At the r²SCAN level, trigonal BeMgAsH (space group P3m1) shows a theoretical density of 3.490 g/cm3, an average distance from each atom to its closest neighbor of 1.829 Å, a length of lattice vector a of 3.695 Å, a c-axis lattice parameter of 4.396 Å and an avg. NN distance at the As site (3 neighbors) of 2.230 Å.